crystal, symmetry, case, method, remark, result
"WF₆/fluorinated hexagonal La₂O₃(0001), 15.0 nm⁻² F", -, "coverage 0.83 per nm², intact", RPBE-D3//r2SCAN+rVV10, "not checked against measurements; one of several forms of this termination; the surface is metastable, as it has a lower form", E_ads (negative for stable adsorption) 0.19 eV
gas-phase reaction InMe2(OAc) → InMe2 + OAc, -, -, CCSD(T)//PBE0-D3(BJ), not checked against measurements; the program warned about an electronic state, BDE at 298 K 452.9 kJ mol⁻¹
reaction Ru(C2H5)(Cp)* → Ru(C2H5)* + (Cp)* on Ru(10-11), -, -, harmonic transition-state theory on RPBE//rev-vdW-DF2, "the barrier may be too low, as DFT didn't follow the whole path", log10 of the reverse reaction rate per site in s⁻¹ at unit coverages and 300 °C 4.1
amorphous In-Zn-O with In:Zn = 1:5, -, "O atom (of a hydroxyl; neighbours Zn at 1.98 Å (which has 4 O), Zn at 2.00 Å (4 O), Zn at 2.13 Å (4 O); H at 0.968 Å; 0.97 Å from the defect) at interstitial H (charge +1; as a hydroxyl; nearest metals Zn at 2.5 Å, Zn at 2.5 Å, Zn at 2.6 Å, Zn at 2.7 Å and Zn at 2.8 Å)", r2SCAN with a full core hole, such values missed their lab check; a learned potential made the glass; includes a lasting rearrangement of the glass, "O K-edge NEXAFS onset shift referenced to the same atom without the defect 1.11 eV; O K-edge XANES centroid shift (same atom, with defect minus without) 1.11 eV"
baddeleyite (zirconium dioxide), -, "defect pair of lanthanum replacing zirconium and a missing oxygen atom, charge +1, on the O site with 3 Zr at 2.05 to 2.16 Å, atom: O with 4 Zr at 2.12 to 2.41 Å, 2.2 Å from the defect", r2SCAN ΔSCF, such values missed their lab check, "O 1s core-level shift relative to the same site in the perfect crystal 0.66 eV; ΔEB(O 1s) relative to the perfect-crystal O site average 0.88 eV; O 1s BE shift due to initial-state effects, relative to the same lattice site in the pristine bulk 0.71 eV; final-state contribution to the O 1s core-level shift relative to the same site in the perfect crystal -0.05 eV"
the reaction SiH2Cl2* → SiH2Cl* + Cl* on Ni-terminated δ-Ni2Si(100) (axes b < a < c) precovered with 22.9 Ni per nm², -, 1.05 nm² cell, RPBE//rev-vdW-DF2, "an adsorbed state may be short-lived; it may split as it lands; the path may rise further; only an estimate, as no saddle converged; further bonds break past the saddle", "forward barrier Ea,fwd, referenced to the adsorbed reactant 0.08 eV"
Ir(111) surface with a 1/4 ML (2×2) oxygen overlayer in fcc hollow sites, -, "surface O atom (bonded to 3 Ir, and to Ga of the adsorbate; 0.1 Å above the adsorbate-free surface's top heavy atom) beside intact adsorbed GaCl3, coverage 0.98 per nm²", r2SCAN on r2SCAN+rVV10 geometries, "at best metastable, as a reacted form is lower", "atoms-in-molecules (AIM) charge on O in the ground state -1.02 e; Bader charge on O in the core-hole state, including the charge of the hole -0.73 e"
luzonite Ga₃AlAs₄, P-43m, "vanadium replacing gallium, an ordered alloy", r2SCAN, -, number of unpaired electrons in the 0 charge state 2; number of unpaired electrons in the -1 charge state 3; μ_V in the PAW sphere at defect charge state q = 0 1.95 μB; μ_V in the PAW sphere at defect charge state q = -1 2.39 μB
Si dangling bond backed by two O and one Si near the SiO₂/Si(110) interface, -, "1.4 Å into the amorphous SiO2 from interface 1, total charge 0, reaction: among the atoms of Si• + H2S, a step that breaks S-H and forms Si-H", r2SCAN+rVV10, one path at one site in one model; the products have a lower arrangement; not checked against measurements, "final-state energy on the reaction path, measured from the unreacted neutral dangling bond and isolated H₂S 0.06 eV"
organosilicate glass (SiCOH) with one methyl group to each Si (modelled as Si22C22O33H66), -, "one Kr atom, at one cell's lowest site, centred 2.41 Å from the nearest atom of the undisturbed glass, closest contact Kr to H 2.82 Å, at rest", r2SCAN+rVV10, the glass is a bond-switching model, net charge on the Kr atom by Bader partitioning 0.01 e; maximum displacement magnitude among the glass matrix atoms 0.73 Å; glass strain energy 0.06 eV
3-atom Zn nanocluster on adsorbate-free beta-Mo₂N(001), -, "lowest form found, unreacted with the surface", RPBE, the same calculation in r2SCAN+rVV10 missed its lab check, "energy gain per atom on clustering of isolated adatoms (positive if clustering is favorable) 0.00 eV; energy required to detach a single atom from the cluster onto the bare surface as an isolated adatom 0.37 eV; per-atom energy with the bulk metal as zero -0.09 eV; per-atom atomisation energy of the adsorbed cluster into gas-phase atoms, leaving the clean slab 0.83 eV"
cubic STO, -, cobalt replacing titanium, r2SCAN with HSE06 band edges, this method missed its lab check, "maximum stable charge state, q_max 3 e"
bixbyite In2O3, Ia-3, "Al on In's site next to Mo on In's site, charge +1, spin 1, on the In site with 6 O at a mean 2.18 Å and the In site with 6 O at a mean 2.19 Å, about C1 symmetry, nucleus: In with 6 O at 2.11 to 2.28 Å, 3.37 Å from the atom with the most spin", PBEsol on HSE06 geometries, not a gapped ground state in this method; the isotropic part lacks core polarization, isotropic part of the ¹¹⁵In hyperfine interaction 78.0 MHz; anisotropic ¹¹⁵In hyperfine interaction constant b (A∥ = a + 2b) 1.07 MHz
product complex of the vapor-phase ligand redistribution TiH₂Cl₂ + SiH₄ → TiH₃Cl + SiH₃Cl, -, singlet, ωB97X-D3(BJ), -, "S − ΣS(free reactants) at 298 K, 1 bar -143.1 J/(mol K); additional inter-reactant Ti–Si bond distance 2.60 Å; Ti-Si Mayer bond order (extra bond between the reactants) 0.41; additional inter-reactant Ti–H bond distance 1.87 Å; Ti-H Mayer bond order (extra bond between the reactants) 0.32; sum of Hirshfeld charges on the atoms of the first reactant -0.08 e"
LiF (100), -, "ligand transfer F* + AlCl2(CH3) → Cl* + AlFCl(CH3), which hands Cl to a top Li atom (originally bonded to 5 F), 1.18 nm² cell", r2SCAN+rVV10, not checked against measurements, "adsorption energy of the reactant in the initial state, negative when bound -1.67 eV; ΔEr from isolated reactants to desorbed products 0.05 eV; reaction energy before product desorption, relative to the separated reactants -1.64 eV; product desorption energy 1.69 eV"
surface reaction HCOOH_ads → COOH_ads + H_ads on Mo(321) with 3.6 × 10¹⁴ cm⁻² of preadsorbed N(CH₃)₂, -, 1.11 nm² cell, rev-vdW-DF2, -, "breaking C-H bond distance at the TS 1.40 Å; ν‡ (magnitude of the imaginary frequency, fixed slab) 425 cm⁻¹; transition-state net Bader charge of the adsorbate -0.96 e; ΔE_ZPE‡ for the forward reaction -0.12 eV"